[r²SCAN+rVV10] (110) 180° domain wall in orthorhombic Pca21 Hf₀.₅Zr₀.₅O₂, with the tetragonal pattern kept and the polar layers in register, cations ordered in planes that alternate along c: mean bond length dav of Zr away from the domain wall = 2.160 Å, mean bond length dav of Hf in the domain-wall layer = 2.180 Å, avg. Hf bond length, DW migration TS = 2.180 Å, avg. Zr bond length, DW migration TS = 2.170 Å